AgAs2O6 (C2/m) by r2SCAN meta-GGA => volume 11 Å³ per atom
V2W3Cr2 intermetallic (R-3m, No. 166) by r2SCAN meta-GGA => mean interband ε2 from 800 to 2500 nm 44
Ba2ZnUTe5 (barium zinc uranium telluride) (Cmc21, No. 36) by r2SCAN+rVV10 => volume 35 Å³ per atom
Ba2YFeO5 (barium yttrium iron oxide) (Cmc21, No. 36) by r2SCAN+U shifted to the HSE06 gap => refractive index at 589 nm (along a) 2.01, refractive index at 589 nm (along b) 1.99, refractive index at 589 nm (along c) 1.96
WMoC2 (Pmm2) by r2SCAN meta-GGA => energy of formation -0.2 eV per atom
Mg3Ru2CuSn3 intermetallic (P-62m, No. 189) by r2SCAN meta-GGA => states at the Fermi level per eV per atom of its element (Ru 4d) 0.89, states at the Fermi level per eV per atom of its element (Cu 3d) 0.047, states at the Fermi level per eV per atom of its element (Sn 5s) 0.048, states at the Fermi level per eV per atom of its element (Sn 5p) 0.33
TiCoRuAl intermetallic (F-43m, No. 216) by r2SCAN meta-GGA => electrons per atom (filled shells, Al 3p) 2.4, band centre from the valence band top (filled shells, Al 3p) -3.56 eV
C18H48Ge5 (R3, No. 146) by r2SCAN+rVV10 => distance to the next valence band 0.01 eV
SrAu6Zn3 intermetallic (P21/c, No. 14) by r2SCAN meta-GGA => states at the Fermi level per eV per atom of its element (Sr 4d) 0.46, states at the Fermi level per eV per atom of its element (Au 5d) 0.064, states at the Fermi level per eV per atom of its element (Zn 3d) 0.006
Na3Cr(AsO4)(CO3) (P21/m) by r2SCAN+U => mean Bader basin volume (Na) 8.6 Å³, mean Bader basin volume (Cr) 10.9 Å³, mean Bader basin volume (C) 3.6 Å³, mean Bader basin volume (As) 7.8 Å³, mean Bader basin volume (O) 16.2 Å³
Ba2SbO2SI (P21/m, No. 11), 121Sb Mössbauer spectrum by r2SCAN+rVV10 => isomer shift against InSb (Sb) -0.98 mm/s, quadrupole coupling (Sb) 14.31 mm/s, field gradient Vzz (Sb) -32.6 ×10²¹ V/m², field gradient's asymmetry (Sb) 0.06
Au10ZnIn6 (C2/m) by r2SCAN meta-GGA => mean Bader basin volume (Au) 22.6 Å³, mean Bader basin volume (Zn) 14.9 Å³, mean Bader basin volume (In) 17.5 Å³